compound, space group, functional, result
hafnium niobium chromium nitride (Hf₂NbCr₂N₅), R3m, GGA-PBE, net magnetization 0.4 μB per atom
HfPtSe₂Te₂, P2/m, rev-vdW-DF2, unit-cell edge length a 6.196 Å; lattice parameter b 3.838 Å; c-axis lattice parameter 6.352 Å; mass density 8.653 g/cm3; average nearest-neighbor distance 2.657 Å; conventional unit cell angle β 91.52 °
Rh-Cu compound RhCu, P3m1, GGA-PBEsol, mass density 10.92 g/cm3; average nearest-neighbor distance 2.564 Å; unit-cell edge length a 2.633 Å; c-axis lattice parameter 8.432 Å; mean distance between the copper site and the 12 closest atoms 2.599 Å
WPI, P6̄m2, optB88-vdW, formation enthalpy 0.2 eV per atom